Simulation summary

Compound, System, Functional, Remark, Isotropic ¹⁷⁷Hf hyperfine coupling a [MHz], Axial ¹⁷⁷Hf hyperfine coupling b (A∥ = a + 2b) [MHz]
ferroelectric orthorhombic hafnium dioxide, "aluminum dopant on a hafnium site complexed with a fluorine dopant on an oxygen site (Al_Hf–F_O), charge +1, spin 1/2, on the O site with 3 Hf at a mean 2.10 Å, about C1 symmetry, nucleus: Hf with 7 O at 2.08 to 2.24 Å, 3.6 Å from the atom with the most spin", PBEsol on HSE06 geometries, "a lower, rearranged state exists; the electron may be partly the host's own; the isotropic part lacks core polarization", -10.3, 0.24